Computed values

C49 titanium disilicide in Cmcm by LDA -> density of electronic states g(E) within roughly 0.2 eV on either side of the Fermi level 0.274 states/eV per atom